Calculated properties

| formula | symmetry | method | result |
|---|---|---|---|
| Rb2PdSe2 | Immm | r2SCAN, of the electrons alone, at long wavelengths | index of refraction (n) 2.390; birefringence 1.004 |
| tetragonal Al4 P5 Si7 | No. 115 | r2SCAN | calculated VBM–CBM gap 0.00 eV |